Simulation summary

1. the reaction Ru(acac)2(CO)2(g) + 2 SiH(CH3)3(g) → Ru(s) + 2 SiH3OC(CH3)(CHC(CH3)(O))(g) + 7/2 C2H4(g) + CO2(g), acac: acetylacetonate: ωB97M(2) with measured sublimation enthalpies (remark: the same calculation in ωB97M-V missed its lab check) heat of reaction at 298 K (ΔH) 4.90 eV
2. Pd_6 on α-Al2O3(0001) with 15.3 μ-OH per nm² (hydroxylated surface), lowest form found, unreacted with the surface: r²SCAN+rVV10 (remark: this method missed its lab check; this method wrongly makes the bulk metal magnetic) per-atom energy with the bulk metal as zero 1.85 eV
3. cubic Cu in Fm-3m, exchange of a solute Ni atom with a neighboring Cu vacancy, 2.53 Å jump with fractional vector 0, 0.5, 0.5: PBEsol + a wind-force scattering model (remark: the same calculation in r2SCAN missed its lab check) electron-wind coefficient K = Z*_wind ρ for current along the jump (negative for a push along the electron flow) -157 μΩ cm
4. diamond cubic Si in Fd-3m, Zn on Si's site next to interstitial Cu, charge 0, spin 1/2, about Cs symmetry, nucleus: Si with 3 Si at 2.34 to 2.36 Å, 1 Cu at 2.53 Å and 1 Zn at 2.55 Å, with the most spin, mean of 2 alike: DD-PBE0 on HSE06 geometries (remark: the isotropic part lacks core polarization) A_iso(²⁹Si) -52.7 MHz, b(²⁹Si) (A∥ = a + 2b) -18.6 MHz
5. bare W(100), one impact of a neutral 15 eV He atom, incident along the normal, on a line that passes 1.63 Å from W at the top and 1.06 Å from W 1.5 Å below the top, slab at 0 K, at the moment of the greatest force on the projectile: r²SCAN molecular dynamics (remark: one trajectory, not a mean) force on the bombarding species 37.6 eV/Å, separation between the projectile and its nearest W neighbour 1.18 angstrom, depth z of the projectile (z = 0 at the topmost host atom, z > 0 below) 1.47 angstrom, projectile kinetic energy Ek 1.40 eV
6. an isolated pair of neutral Zn and Kr atoms, lowest electronic state found, relative to the separate atoms: scalar-relativistic MP2 (remark: not checked against measurements) interaction energy ΔE_int at 2.4 Å 1.073 eV, interaction energy ΔE_int at 2.6 Å 0.621 eV, interaction energy ΔE_int at 2.8 Å 0.348 eV, interaction energy ΔE_int at 3 Å 0.185 eV, interaction energy ΔE_int at 3.25 Å 0.073 eV, interaction energy ΔE_int at 3.5 Å 0.018 eV
7. gas-phase dissociative ionization e⁻ + AlMe2(OEt) → AlMe(OEt)⁺ + CH3 + 2 e⁻: ωB97M-V//ωB97X-D3(BJ) (remark: not checked against measurements) thermochemical threshold Eth(0 K) 9.81 eV
8. the gas-phase dissociative electron attachment e⁻ + MoCl(PMe3) → MoCl⁻ + PMe3: PBE0-D3(BJ)//ωB97X-D3(BJ) (remark: not checked against measurements; a ground state's spin is unsure) thermochemical threshold Eth(0 K) 0.61 eV
9. surface decomposition of CHOH* to COH* + H* on the Si termination of NiSi2(111): rev-vdW-DF2 (remark: not checked against measurements) reaction energy with each species adsorbed separately 0.65 eV
10. gaseous SiF2ClI, name: chlorodifluoroiodosilane: PBE0-D3(BJ)//ωB97X-D3(BJ) (remark: not checked against measurements) adiabatic electron affinity (EA_a) 1.09 eV, vertical photodetachment energy of the anion 2.81 eV
11. aqueous half-reaction [Cu(N2H4)(H2O)5]²⁺ + e⁻ ⇌ [Cu(N2H4)(H2O)2]⁺ + 3 H2O, ligand, in any protonation state: hydrazine: ωB97M-V/C-PCM//B3LYP-D4 with no outer waters and a literature proton hydration energy (remark: the same calculation in ωB97M-V/SMD missed its lab check) standard electrode potential relative to the standard hydrogen electrode (SHE) 0.74 V
12. BN in F-43m, As on N's site, charge +2: r2SCAN (remark: rough, as its electronic state depends on the k-points) As displacement from the ideal lattice site 0.09 angstrom